At the DD-PBE0 on HSE06 geometries level, iridium at the gallium position (IrGa) in alpha-gallium(III) nitride (charge +1, spin 1/2, about Cs symmetry, nucleus: Ga with 4 N at 1.93 to 1.99 Å, 3.13 Å from the atom with the most spin, mean of 2 alike) (remark: the isotropic part lacks core polarization) shows an isotropic hyperfine parameter a(⁶⁹Ga) of -12.9 MHz and a dipolar hyperfine coupling T(⁶⁹Ga) (A∥ = A_iso + 2T) of 0.90 MHz.